{"formula": "BaCo2O4", "sg": "#5", "xc": "r2SCAN+U", "calculated least direct gap [eV]": 1.40}
{"formula": "Y2NCl3", "sg": "#15", "xc": "HSE06", "calculated least direct gap [eV]": 4.97}
{"formula": "CaBe2O3", "sg": "#41", "xc": "r²SCAN", "calculated least direct gap [eV]": 5.32}
{"formula": "YCuGeS3", "sg": "#63", "xc": "HSE06", "calculated least direct gap [eV]": 2.30, "density [g/cm³]": 4.46, "energy above competing phases [meV/atom]": 178}